DFT results

PET-OMAD-S (machine-learned potential) predicts that ordered Sn0.5Si0.5O2 (space group Cmmm, No. 65) has a bulk modulus K of 238 GPa. r2SCAN meta-GGA gives alpha-Ca (uniaxial strain ∥ [111]: +1.5%) a DOS within ~0.2 eV of EF of 1.162 states/eV per atom, a mean Fermi velocity ⟨vF⟩ of 4.552 10⁵ m/s, an isotropically averaged Drude plasma energy of 4.656 eV, a ħω_p,ab of 4.710 eV, an intraband plasma frequency ωp (E ∥ c) of 4.547 eV and a bulk resistivity × MFP, directional mean of 12.98 10⁻¹⁶ Ω m². HSEsol predicts that NaBeSb (space group P-6m2, No. 187) has a calculated band gap of 0.42 eV. OFR2 predicts that CaLa2Ga3 (space group P4/mmm) has a volume of 25.1 Å³/atom. HISS predicts that AuCd5 (space group P-62m, No. 189) has a DOS within ~0.2 eV of EF of 0.179 states/eV per atom. rVV10 predicts that TiPtS2Te2 (space group P3m1) (on the lattice of SnPtS2Te2) has an average nearest-neighbor distance of 2.651 angstrom and an average Ti-site bond length (6 nearest neighbors) of 2.581 angstrom. PET-MAD-S 1.6 (machine-learned potential) gives ordered AlP0.5As0.5 (space group P-4m2, No. 115) (uniaxial strain ∥ [001]: +1.2%) a volume of 21.8 Å³/atom. HSE06 hybrid DFT predicts that LaZnGe3 (space group I-4m2, No. 119) has a calculated band gap of 0.00 eV. PET-OMat-S (machine-learned potential) gives NbMoCu (space group P4/nmm, No. 129) a C44 of 47.85 GPa, a ν (Hill average) of 0.367, a longitudinal sound speed in the polycrystalline material of 5.363 km s⁻¹, a transverse sound velocity vt of the polycrystalline aggregate of 2.456 km s⁻¹ and an elastic Debye temperature θD of 330.7 K. r2SCAN+D4 predicts that Rb2TeSOF4 (space group Cm, No. 8) has a ⟨ε∞⟩ of 2.498 and a n∞ (orientational average) of 1.580. r2SCAN+SOC gives Fr2Li3I2Br3 (space group C2/m, No. 12) a heat of formation of -1.80 eV/atom. r2SCAN meta-GGA predicts that Ag2HgGeTe4 (space group I-4) has a volume of 32.3 Å³/atom. optPBE-vdW predicts that A15 Nb3Rh (uniaxial strain ∥ [110]: -0.5%) has a DOS within ~0.2 eV of EF of 0.812 states/eV per atom, a ΔE vs. the undeformed cell of 0.313 meV/atom and a σ_uniaxial (tensile > 0) of -0.959 GPa. HSE06 hybrid DFT predicts that Na3CuAgAuC6 (space group Cm) has a heat of formation of 0.30 eV/atom. DFT (PBEsol) predicts that YPd5Sn (space group P4/mmm, No. 123) (remark: without LO-TO splitting) has an ω_max(Γ) of 214 cm-1. DFT (PBEsol) gives Sc2AsPSe6Te2 (space group P1, No. 1) a lowest zone-center optical phonon frequency (negative if imaginary) of 26.64 cm-1. DFT (PBEsol) predicts that CaPbHfZrO6 (space group Cm, No. 8) has an electron effective mass of 0.54 m_e. r2SCAN+rVV10 predicts that In2GaF5 (space group I4mm, No. 107) (uniaxial strain ∥ [110]: +2%) (remark: doubtful) has a lattice constant c of 8.788 angstrom and a shortest Ga–neighbor distance in the first coordination shell of 1.791 angstrom. r2SCAN meta-GGA gives L11 PtCu (space group R-3m) (at 3 GPa) a lowest zone-center optical phonon frequency (negative if imaginary) of 115.4 cm-1. HISS gives ZrHf2C2 (space group Immm, No. 71) a volume of 15.1 Å³/atom. HSE06 hybrid DFT predicts that Zn4Al (space group C2/m) has a heat of formation of 0.04 eV/atom. r2SCAN meta-GGA gives W2PtPd3 (space group Pmm2, No. 25) (remark: without LO-TO splitting) an ω_max(Γ) of 221 cm-1. SG4 gives Ba4Cu (space group Pm-3m) a heat of formation of 0.07 eV/atom. DFT (PBEsol) predicts that AuCuAl (space group P3m1) (on the lattice of AuCuZn) has a basal-plane ρλ of 10.15 10⁻¹⁶ Ω m² and a (ρλ)_c of 13.88 10⁻¹⁶ Ω m². HSE06 hybrid DFT gives NbIr7 (space group Fm-3m, No. 225) a calculated band gap of 0.00 eV. LAK predicts that Si7C (space group Amm2, No. 38) has a DOS within ~0.2 eV of EF of 0.032 states/eV per atom. AFQMC predicts that TlPF4 (space group C2, No. 5) has a cohesive energy Ec of 3.749 eV/atom. DFT (PBEsol) gives Ba2Ru4Ge2AsP (space group Amm2, No. 38) a calculated band gap of 0.00 eV. HSE06 hybrid DFT gives MgCdGe2As4 (space group I-4) (-1% uniaxial strain along [100]) a volume of 24.9 Å³/atom. rVV10 gives NbSe3S8 (space group C2) a heat of formation of -0.14 eV/atom. rMS-RPBEl predicts that Ti3Fe2Zn (space group P4/mmm, No. 123) (at p = 5 GPa) has a volume of 13.3 Å³/atom. MACE-MPA-0 (machine-learned potential) predicts that FeCd2Ag (space group P4/mmm) (+2% biaxial strain in the (001) plane) has a lowest zone-center optical phonon frequency (negative if imaginary) of 69.78 cm-1.